Calculated properties

- Ni3La2Si2(001) surface in #12, 17.8 Å thick: r2SCAN+rVV10 vacuum work function 3.75 eV
- Pt2WTiSi4 in #123, neutral Ti_Pt (next to 2 Pt, 8 Si and 4 W), 32 atoms/cell: HSE12s DOS near EF (about ±0.4 eV) 0.410 states/eV per atom
- InCuMgTe3(010) surface in #8, 6.6 Å thick: MS0 (remark: doubtful: it includes the strain energy of another functional's geometry) surface energy 0.36 J/m2
- chalcopyrite copper gallium ditelluride, Cl_Te, 1/16 substitution: PET-OMAD-S+D3(BJ) (machine-learned potential) substitutional energy 0.26 eV
- Pb2RuNaO6 in #14: PBEsol (remark: doubtful; without LO-TO splitting) highest optical phonon frequency at Γ 615 cm-1
- TiMn2S6, neutral Mn vacancy in a sheet, 27-atom cell, from the pure elements: PBEsol E_form 3.76 eV
- Zr6FeCo5 in Cmmm, (010) surface, 6.7 Å film: r2SCAN DOS near EF (about ±0.2 eV) 0.763 states/eV per atom, spin polarization near the Fermi level -25.39 %, maximum atom-resolved spin moment 1.681 μB
- Al5CuNi3Co in #99, neutral Vac_Ni (site 2 of 3), 40-atom simulation cell, with respect to the elemental phases: r2SCAN E_form 1.16 eV